Computed values

Calculations on the S-vacancy pair (S$_\text{O}$–V$_\text{O}$) in zinc oxide (charge +1, spin 1/2, about Cs symmetry, nucleus: Zn with 3 O at 1.93 to 1.94 Å, 3.07 Å from the atom with the most spin, mean of 2 alike) with r2SCAN on HSE06 geometries (remark: this charge is never the stable one) yield a quadrupole coupling constant of ⁶⁷Zn of 40.9 MHz and a Voronoi spin population of the atom of 0.156 electrons. With RPBE, we obtain for a lone Sn adatom on stepped Ru(0001) at the B step (triangular microfacet) (remark: the same calculation in r2SCAN+rVV10 missed its lab check on metal adatoms) a step-foot adsorption energy, E$_{ads}$ = E(slab+atom) − E(slab) − E(atom) of -4.449 eV. With r²SCAN, we obtain for interstitial H at the Te core of the 30° Shockley partial in ZnTe (F-43m) (Burgers vector 1/6⟨112⟩, line along ⟨110⟩, glide plane (111), lowest core structure found, one defect per 17.3 Å of line) (remark: this method missed its lab check in Si; includes the potential of a charged line, which depends on the cell) a segregation energy to the dislocation for charge state +1, sign chosen so that positive means attraction of 1.39 eV and a segregation energy to the dislocation for charge state -1, sign chosen so that positive means attraction of 0.13 eV. Calculations on substitutional Au on the Al site (Au$_\text{Al}$) in aluminum nitride (charge -1, spin 1/2, about C3v symmetry, nucleus: N with 4 Al at 1.91 Å, 3.05 Å from the atom with the most spin) with HSE yield a ¹⁴N isotropic hyperfine coupling constant of 10.0 MHz, a ¹⁴N dipolar HFCC A$_{dip}$ (A∥ = A$_{iso}$ + 2A_dip) of 1.96 MHz, a ¹⁴N quadrupole coupling constant e²qQ/h of 0.21 MHz, an asymmetry parameter η of 0.00, a Voronoi spin population of the atom of 0.040 electrons and a site-projected net spin of s character (PAW sphere) of 0.004 electrons. Calculations on Hg on Hf's site in monoclinic HfO2 (P21/c) (charge -1, spin 1/2, about C1 symmetry, nucleus: Hf with 7 O at 2.01 to 2.32 Å, 4.65 Å from the atom with the most spin) with HSE (remark: the isotropic part lacks core polarization) yield an isotropic component of the ¹⁷⁷Hf hyperfine tensor of 13.4 MHz and a dipolar ¹⁷⁷Hf hyperfine coupling constant T (A∥ = a$_{iso}$ + 2T) of 2.54 MHz. Calculations on a Ga vacancy near the interface of SiO$_{2}$ on the polar faces of Al$_{0.25}$Ga$_{0.75}$N (1.2-Å depth in Al$_{0.25}$Ga$_{0.75}$N relative to interface 2, (000$\bar{1}$) (N-polar) Al$_{0.25}$Ga$_{0.75}$N face adjoining SiO$_{2}$, bonded to 4 N atoms) with HSE (remark: one site in one model; the defect moves or rebonds away from this site; not converged with the cell's size; an unsure charge correction; this method missed its lab check; includes rebonding) yield a position of the vertical -2 → -3 level above the top of the valence band of Al$_{0.25}$Ga$_{0.75}$N of 3.53 eV, a structural relaxation energy after vertical charging, q = -2 to q = -3 of 1.25 eV, a position of the vertical -3 → -2 level above the top of the valence band of Al$_{0.25}$Ga$_{0.75}$N of 1.30 eV, a structural relaxation energy after vertical charging, q = -3 to q = -2 of 0.98 eV and a mass-weighted distortion ΔQ (-2/-3) of 3.1 amu^½ Å. Calculations on Ir on In's site in bixbyite In2O3 (Ia-3) (charge +2, spin 1, on the In site with 6 O at a mean 2.18 Å, about Ci symmetry, nucleus: O with 1 Ir at 2.02 Å and 3 In at 2.22 to 2.28 Å, 2.02 Å from the atom with the most spin, mean of 2 alike) with DD-PBE0 on HSE06 geometries yield an isotropic part of the ¹⁷O hyperfine tensor of -0.29 MHz, a ¹⁷O dipolar hyperfine coupling T (A∥ = a$_{iso}$ + 2T) of -2.27 MHz, a ¹⁷O C$_{Q}$ of -5.29 MHz and a Voronoi spin population of the atom of 0.019 electrons. Calculations on the H$_{2}$O + SiH$_{3}$(OH) reaction yielding SiH$_{2}$(OH)$_{2}$ + H$_{2}$ in water (1 M undissociated species in pure water, implicit solvent only) with r2SCAN-D4/SMD//B3LYP-D4 (remark: checked against only a few measurements) yield a Gibbs free energy change for the reaction at 25 °C of -89.0 kJ mol⁻¹. Calculations on an H atom (of a hydroxyl; nearest O at 1.011 and 1.58 Å; its O has Zn at 2.03 Å (which has 4 O), In at 2.24 Å (6 O), In at 2.26 Å (5 O)) at interstitial H (charge +1; as a hydroxyl; nearest metals Zn at 2.3 Å, Zn at 2.4 Å, In at 2.5 Å, In at 2.7 Å and Zn at 2.9 Å) in non-crystalline In-Zn oxide of metal composition In:Zn = 1:5 with HSE06 on r2SCAN geometries (remark: such values missed their lab check, which had only other elements; a learned potential made the glass) yield a ²H quadrupole coupling constant C_Q of 0.166 MHz and an electric field gradient asymmetry parameter of 0.06. Calculations on a Ga atom (bonded to 4 O; 2.67 Å from the defect) at an O vacancy holding one H (charge +1; as H on metal; the missing O was bonded to 1 In and 2 Ga; nearest metals Ga at 1.7 Å, In at 2.2 Å, Ga at 2.8 Å, Ga at 3.0 Å and Ga at 3.3 Å) in amorphous In-Ga oxide (In:Ga = 1:5) with LAK on r2SCAN geometries (remark: such values missed their lab check; a learned potential made the glass; includes a lasting rearrangement of the glass) yield a ⁷¹Ga C_Q of 13.9 MHz. With harmonic transition-state theory on RPBE//rev-vdW-DF2, we obtain for the reaction Ir(acac)3* → Ir(CH$_{3}$C(O)CC(CH$_{3}$)O)(acac)2* + H* on Ir(211) predosed with 5.5 O per nm² (1.82 nm² cell, acac: acetylacetonate) (remark: the layer rearranges into a higher form than its reference, and a lower one may exist; the search may have missed a lower arrangement of the layer; may be too fast, as any rise to the separated fragments isn't counted; the reactant is unbound in this method, so this means little) a log10 of the rate constant of the forward reaction in s⁻¹ at 200 °C of 2.3, a log10 of the rate constant of the forward reaction in s⁻¹ at 300 °C of 4.2 and a log10 of the rate constant of the forward reaction in s⁻¹ at 400 °C of 5.6. With LAK on r2SCAN geometries, we obtain for an O atom (bonded to 1 In and 2 Ga; 3.88 Å from the defect) at interstitial H (charge -1; as H on metal; nearest metals Zn at 1.6 Å, Zn at 1.8 Å, Zn at 2.9 Å, In at 3.3 Å and Ga at 3.5 Å) in amorphous In-Ga-Zn-O (In:Ga:Zn = 1:2:1) (remark: such values missed their lab check; a learned potential made the glass; usually not the lowest form at this charge; includes a lasting rearrangement of the glass) a ¹⁷O quadrupolar coupling constant C_Q of 4.46 MHz. Calculations on the Al-P pair (Al$_\text{Si}$–P$_\text{Si}$) in sinoite (disilicon dinitride oxide) (charge +1, spin 1/2, about C1 symmetry, nucleus: N with 2 Si at 1.76 to 1.77 Å and 1 Al at 1.92 Å, with the most spin) with HSE yield a p-orbital spin population in the atom's PAW sphere of 0.494 electrons. Calculations on a substitutional Sr dopant (Sr$_\text{Ge}$) in germanium (relaxed off-site Sr, interstitial–vacancy-like configuration, defect charge -2, excluding scattering by free electrons and holes) with r2SCAN + T-matrix and Boltzmann transport (remark: this method missed its lab check on dopants that give free carriers; rough, as an atom is too loosely held to be harmonic) yield a defect concentration for a 10% reduction in lattice thermal conductivity at 300 K of 2.2e+18 per cm³ and a defect concentration for a 50% reduction in lattice thermal conductivity at 300 K of 4.1e+19 per cm³. Calculations on the ligand transfer F* + Sn(acac)2 → acac* + SnF(acac), which hands acac to a top Ga atom (originally bonded to 5 F) on amorphous-state GaF$_{3}$ (A = 1.39 nm² per surface cell) with ωB97M-V//r2SCAN+rVV10 (remark: not checked against measurements; one site of one small amorphous model) yield an initial-state adsorption energy E$_{ads}$ (negative values indicate binding) of -1.69 eV, a reaction energy from the separated reactants to the separated products of -1.17 eV, a reaction energy with products still adsorbed, relative to the separated reactants of -2.22 eV and a ΔE$_{des}$ of the gaseous product of 1.05 eV. With PBEsol + non-self-consistent spin-orbit coupling on rescaled r2SCAN geometries, we obtain for a free-standing 1.73 nm thick (010) film of ZrSi2 (Cmcm) (11 atomic layers, both faces Si-terminated and cut 2.14 Å above the next Zr layer, 300 K, current along [100]) (remark: not checked against measurements) a width-normalised Sharvin conductance G$_{Sh}$/W of 11.6 G₀/nm, a ballistic conductance normalised to cross-sectional area of 0.522 ×10¹⁵ S/m², an area-normalized ballistic conductance relative to bulk of 1.54 and a σ/σ$_{bulk}$ (same constant τ) of 1.20. Calculations on a Ga atom (in C4H10Ga; bonded to 2 C, and to 2 As of the surface) of reacted GaEt3 (split into C4H10Ga (on As) and C2H5 (on Ga)) on clean GaAs(110) (surface coverage 0.74 nm⁻²) with HSE06 ΔSCF on r2SCAN+rVV10 geometries (remark: its lab check passed, but had no case like this; other products may be lower) yield a Ga 2p3/2 CLS relative to the substrate component of -0.02 eV. With DD-r2SCAN, we obtain for the Hf-O pair (Hf$_\text{In}$–O$_\text{i}$) in IGZO (P2/m) (cation-ordered structure, In site coordinated by 6 O, average distance 2.19 Å, total magnetic moment 1 μB for q = 0 and 0 μB for q = -1) (remark: one charge is never the lowest (negative U)) a (−/0) thermodynamic transition level above the valence band edge of 2.92 eV and a (−/0) thermodynamic transition level below the conduction band edge of 1.16 eV. With PBEsol on r2SCAN geometries, we obtain for Ga diffusion via vacancies in ditantalum nitride (P$\bar{3}$1m) (substitutional on the Ta site, paired with V_Ta) (remark: not checked against measurements) a vacancy–solute binding energy, positive for attraction of 0.56 eV. With r²SCAN, we obtain for the recoil ejection of AlO from the surface of clean Al(110) + 2.2 O/nm² (AlO kicked as a unit along the outward surface normal, shared ligands included, bound by 6 Al-Al, 1 Al-O and 2 O-Al bonds, Al 1.29 Å below the topmost atom, 0.90 nm² supercell, T = 0 K) a mean Al-Al anchoring bond length, pre-kick of 2.78 Å, an aluminum–oxygen bond length to the surface before the kick of 1.89 Å, a mean length of its O–Al bonds with the surface prior to the kick of 1.81 Å, an intra-group Al-O bond length in the unkicked structure of 1.89 Å, a net charge of the group from Bader analysis before the impulse of -0.36 e and a q(Al) of the kicked atom (Bader partitioning, before recoil) of 1.41 e. Calculations on an O atom (bonded to 3 Ga at 1.85 to 1.89 Å) (the higher in coupling of 2 such) in glassy Ga$_{2}$O$_{3}$ (sample 8, generated by quenching, no defect introduced) with r2SCAN with semicore states (remark: such values missed their lab check; a learned potential made the glass) yield a ¹⁷O quadrupolar coupling constant C_Q of 6.41 MHz. Calculations on the N-S pair (N$_\text{O}$–S$_\text{O}$) in α-quartz silica (P3$_{2}$21) (charge 0, spin 1/2, about C1 symmetry, nucleus: Si with 3 O at 1.60 to 1.61 Å and 1 S at 2.09 Å, 4.33 Å from the atom with the most spin) with r2SCAN on HSE06 geometries yield a Voronoi spin population of the atom of 0.012 electrons. With transition-state theory on r2SCAN+rVV10, we obtain for a single Ti adatom on Cu(110) under 1.5% of biaxial tension (remark: not checked against measurements; the adatom is metastable, as it's lower once it enters or rearranges the surface) a per-path rate constant for hopping in the lowest-barrier direction at 25 °C of 6.4e+08 s⁻¹, a per-path rate constant for hopping in the lowest-barrier direction at 100 °C of 3.4e+09 s⁻¹, a per-path rate constant for hopping in the lowest-barrier direction at 250 °C of 2.3e+10 s⁻¹ and a per-path rate constant for hopping in the lowest-barrier direction at 400 °C of 6.5e+10 s⁻¹. Calculations on polar orthorhombic HfO$_{2}$ (space group Pca2_1) with 6.25% of the cations replaced by Sc and 6.25% by P (fully relaxed, one Hf$_{28}$Sc$_{2}$P$_{2}$O$_{64}$ SQS, uniform shift-across (SA) switching path through Pbcm, O passing through the cation planes) with r²SCAN (remark: not checked against measurements) yield an energy barrier to polarisation reversal, ΔE$_{b}$ of 185.4 meV per formula unit, a total energy change on polarization reversal with the dopant configuration frozen of -9.6 meV per formula unit and a ½ΔP on switching, c-axis component of 83.0 μC cm⁻².